First-principles data

| Compound | Space group | Method | Energy above hull (E<sub>hull</sub>) [meV atom⁻¹] | Cohesive energy [eV per atom] | Calculated density [g/cm³] | Energy of formation including the spin-orbit interaction [eV per atom] |
|---|---|---|---|---|---|---|
| trigonal HgRbAsCl<sub>6</sub> | P312 | r2SCAN+rVV10 | 86 | 2.53 | 3.45 | -1.133 |